Calculated properties

compound & symmetry & case & method & remark & result & measured \\
\hline
ordered SnS$_{1.5}$Te$_{0.5}$ & P3m1, #156 & neutral S-site vacancy (VS) (site 4 of 6), 48 atoms per supercell, pure elements as reference & r²SCAN & doubtful: it includes the strain energy of another functional's geometry & formation energy 1.81 eV & - \\
CaPdIn & P31m, #157 & Li atom occupying a Pd lattice site (LiPd) (next to 3 Ca and 6 In), 1-in-9 replacement & r²SCAN+SOC & doubtful: it includes the strain energy of another functional's geometry & substitution energy 1.23 eV & - \\
Li$_4$RuH$_6$ & R$\bar{3}$c, #167 & neutral O interstitial defect ($\mathrm{O_{i}}$), 44 atoms per supercell, pure elements as reference & rev-vdW-DF2 & doubtful: it includes the strain energy of another functional's geometry & formation energy -2.63 eV & - \\
wurtzite AlAs & P63mc & - & BLYP & - & electron effective mass 0.10 m_e & AlAs (zinc blende, F-43m): electron mass = 0.71 m_e (density-of-states) \\
Sr6Se2TeS3 & Cm & - & LDA & doubtful: it includes the strain energy of another functional's geometry & energy of mixing from Sr3SeTe2 and Sr3SeS2 in the P-3m1 structure 21.41 meV/atom & - \\
SnRbSe2S & P-1 & - & GGA-PBEsol & - & formation energy -0.68 eV/atom & - \\
TaMoS$_2$Se$_2$ & P2/m, #10 & 2D slab, 2-layer-thick film & rVV10 & - & density of states within about 0.2 eV of the Fermi level 0.603 states/eV per atom & - \\
Y2AuZn & P4/mmm & neutral Au-on-Zn antisite, 32-atom cell, from the pure elements & PET-OMat-S (machine-learned potential) & - & formation energy -1.03 eV & - \\
ScNi6Si6 & P6/mmm & - & OFR2 & - & formation energy -0.56 eV/atom & - \\
NiNb$_2$S$_6$ & C2/m, #12 & 2D slab, 1-layer & HSE06 & - & calculated band gap 0.00 eV & - \\
Ba$_2$ThAg$_2$Se$_5$ & C2/m, #12 & (100) face, 12.7 Å thin film & r²SCAN+D3(BJ) & - & calculated smallest direct gap 1.510 eV & - \\
Ca$_3$Mg$_2$Al & Cmmm, #65 & neutral Ca-site vacancy (VCa) (next to 3 Al, 6 Ca and 5 Mg), 36 atoms per supercell, pure elements as reference & PET-OMat-S (machine-learned potential) & - & formation energy 1.40 eV & - \\